Simulation summary

- Ba6S2Se3Te (space group C2/m), for T = 300 K: r²SCAN+rVV10 50% quantile of the κL-weighted phonon frequency distribution 37 cm-1, 90% quantile of the κL-weighted phonon frequency distribution 82 cm-1
- Cr3B7O13Br (space group F-43c), at 300 K: r²SCAN+U 50% quantile of the κL-weighted phonon frequency distribution 74 cm-1, 90% quantile of the κL-weighted phonon frequency distribution 265 cm-1
- antifluorite magnesium stannide (space group Fm-3m), for T = 300 K: r²SCAN 50% quantile of the κL-weighted phonon frequency distribution 63 cm-1, 90% quantile of the κL-weighted phonon frequency distribution 185 cm-1
- BaO12Sn4Zn3 (space group Im-3), for T = 600 K: r²SCAN 50% quantile of the κL-weighted phonon frequency distribution 83 cm-1, 90% quantile of the κL-weighted phonon frequency distribution 237 cm-1
- Gd2MoO6 (space group C2/c), for T = 300 K: r²SCAN 50% quantile of the κL-weighted phonon frequency distribution 52 cm-1, 90% quantile of the κL-weighted phonon frequency distribution 178 cm-1
- Ba2S7Si2Zn (space group C2/c), for T = 300 K: r²SCAN+rVV10 50% quantile of the κL-weighted phonon frequency distribution 33 cm-1, 90% quantile of the κL-weighted phonon frequency distribution 81 cm-1
- Hg2MgS3 (space group Cmc21), for T = 300 K: r²SCAN+rVV10 50% quantile of the κL-weighted phonon frequency distribution 20 cm-1, 90% quantile of the κL-weighted phonon frequency distribution 122 cm-1
- K6O5Pb2 (space group P-1), for T = 300 K: r²SCAN 50% quantile of the κL-weighted phonon frequency distribution 26 cm-1, 90% quantile of the κL-weighted phonon frequency distribution 92 cm-1
- Br3KMn (space group Pnma), for T = 300 K: r²SCAN+U+rVV10 50% quantile of the κL-weighted phonon frequency distribution 34 cm-1, 90% quantile of the κL-weighted phonon frequency distribution 98 cm-1
- KO8P2Sb (space group R-3), for T = 300 K: r²SCAN 50% quantile of the κL-weighted phonon frequency distribution 54 cm-1, 90% quantile of the κL-weighted phonon frequency distribution 276 cm-1
- Sc2Te3 (scandium(III) telluride) (space group P21/m), for T = 600 K: r²SCAN+rVV10 50% quantile of the κL-weighted phonon frequency distribution 35 cm-1, 90% quantile of the κL-weighted phonon frequency distribution 86 cm-1
- cubic barium ruthenate, for T = 600 K: r²SCAN 50% quantile of the κL-weighted phonon frequency distribution 91 cm-1, 90% quantile of the κL-weighted phonon frequency distribution 283 cm-1
- PSr (space group P-62m), for T = 600 K: r²SCAN+rVV10 50% quantile of the κL-weighted phonon frequency distribution 57 cm-1, 90% quantile of the κL-weighted phonon frequency distribution 130 cm-1
- CrSnSbO6 (space group P42nm), at 600 K: r²SCAN+U 50% quantile of the κL-weighted phonon frequency distribution 86 cm-1, 90% quantile of the κL-weighted phonon frequency distribution 203 cm-1
- alpha-Zr (space group P63/mmc), at 300 K: r²SCAN 50% quantile of the κL-weighted phonon frequency distribution 110 cm-1, 90% quantile of the κL-weighted phonon frequency distribution 148 cm-1
- Sr2CuWO6 (strontium copper tungstate) (space group I4/m), for T = 300 K: r²SCAN 50% quantile of the κL-weighted phonon frequency distribution 66 cm-1, 90% quantile of the κL-weighted phonon frequency distribution 332 cm-1
- CdCsSe3Y (space group Cmcm), for T = 300 K: r²SCAN+rVV10 50% quantile of the κL-weighted phonon frequency distribution 42 cm-1, 90% quantile of the κL-weighted phonon frequency distribution 135 cm-1
- Cs2Se3 (space group Cmc21), at 300 K: r²SCAN+rVV10 50% quantile of the κL-weighted phonon frequency distribution 21 cm-1, 90% quantile of the κL-weighted phonon frequency distribution 44 cm-1
- calcium ferrite-type strontium indate, for T = 300 K: r²SCAN 50% quantile of the κL-weighted phonon frequency distribution 72 cm-1, 90% quantile of the κL-weighted phonon frequency distribution 165 cm-1
- double perovskite YNMO, for T = 300 K: r²SCAN+U 50% quantile of the κL-weighted phonon frequency distribution 71 cm-1, 90% quantile of the κL-weighted phonon frequency distribution 209 cm-1
- SrHfO3 (strontium hafnate) (space group R-3), for T = 600 K: r²SCAN 50% quantile of the κL-weighted phonon frequency distribution 49 cm-1, 90% quantile of the κL-weighted phonon frequency distribution 139 cm-1
- LaCuMgS3 (space group P21/m), at 300 K: r²SCAN 50% quantile of the κL-weighted phonon frequency distribution 43 cm-1, 90% quantile of the κL-weighted phonon frequency distribution 142 cm-1
- InNbO4 (indium niobate) (space group C2/m), for T = 600 K: r²SCAN 50% quantile of the κL-weighted phonon frequency distribution 61 cm-1, 90% quantile of the κL-weighted phonon frequency distribution 362 cm-1
- 18H-silicon carbide, for T = 600 K: r²SCAN 50% quantile of the κL-weighted phonon frequency distribution 212 cm-1, 90% quantile of the κL-weighted phonon frequency distribution 381 cm-1